First-principles data

DD-PBE0 on HSE06 geometries run on diamond-cubic Ge (Fd3̄m, No. 227), Cd at a substitutional site (Cd_Ge), at the measured lattice, charge 0, spin 1, about C3v symmetry, nucleus: Ge with 4 Ge at 2.45 to 2.46 Å, 3.94 Å from the atom with the most spin, mean of 6 alike (remark: probably depends on the cell's size; sensitive to the k-mesh; the isotropic part lacks core polarization) finished: isotropic ⁷³Ge hyperfine coupling a = -1.12 MHz, axial ⁷³Ge hyperfine coupling b (A∥ = a + 2b) = -0.92 MHz
DD-PBE0 on HSE06 geometries run on alpha-quartz GeO₂, pair made of an Al-on-Ge substitution and a Si-on-Ge substitution (Al_Ge–Si_Ge), charge 0, spin 1/2, about C1 symmetry, nucleus: Ge with 4 O at 1.72 to 1.75 Å, 3.96 Å from the atom with the most spin (remark: HSE06, which gave the structure, may spread the hole too far; the isotropic part lacks core polarization) finished: isotropic ⁷³Ge hyperfine coupling a = 2.25 MHz, axial ⁷³Ge hyperfine coupling b (A∥ = a + 2b) = -0.10 MHz